Within DFT (r2SCAN), a Zn atom (bonded to 4 O; 2.36 Å from the defect) at interstitial H (charge +1; as a hydroxyl; nearest metals Zn at 2.4 Å, Zn at 2.4 Å, Zn at 2.4 Å, Ga at 2.6 Å and Zn at 2.8 Å) in a-GaZnO (Ga:Zn = 1:2) (remark: not checked against measurements; a learned potential made the glass; includes a lasting rearrangement of the glass; without the cell's charged background, about 0.2 eV higher per unit of positive charge; with the core hole its sign may differ) is found to have a Zn 1s XPS binding energy shift (initial-state approximation) referenced to the mean of all Zn sites in the defect-free film of -0.20 eV and an initial-state contribution to the Zn 1s binding energy shift, referenced to the same atom with no defect present of 0.01 eV. normal Ge-Ge bond near the interface between Ge(001) and GeO2 (1.1 Å into the Ge from interface 1, total charge 0, reaction: Ge-Ge + HCl → Ge-Cl + H-Ge) was studied in r2SCAN + transition-state theory with a kT/h prefactor (remark: one path at one site in one model; may include a change elsewhere in the stack; an end point may not be fully relaxed; not checked against measurements), where its log10(kf/s⁻¹) with zero-point energy correction at 125 °C equals -9.1 and its log10(kf/s⁻¹) with zero-point energy correction at 400 °C equals 0.1. Within HISS, a substitutional silver impurity at the titanium site (Ag_Ti) in tetragonal strontium titanium trioxide [I4/mcm] (net spin 1 μB at charge -2 and 0 μB at charge -3) (remark: depends on the cell's size; may include a distortion of the host itself; such barriers missed their lab check, and real ones can be far lower) is found to have a classical e⁻ capture barrier (CCD curve crossing, q_initial = -2) of 0.01 eV, a ΔEb for e⁻ capture (Marcus), initial charge state -2 of 0.01 eV and a Marcus hole-capture barrier, q = -3 of 0.51 eV. the second transition state in the aqueous oxidation of the Ge-Si bond of Ge(SiH3)(OH)F-SiH3 (a cluster model of SiGe) by peracetic acid (3 further explicit waters, etchant at 1 mol/L, multistep oxidation; at this point: Ge-O forms, Ge-Si breaks, O-O breaks and 2 H transfers) was studied in ωB97M-V/SMD//B3LYP-D4, where its Ge-Si WBO (bond to leaving group) equals 0.68, its IAO atomic charge at the Ge centre equals 0.76 e, its IAO charge on the leaving Si equals 0.69 e and its Wiberg bond index of the forming Ge–O bond equals 0.10.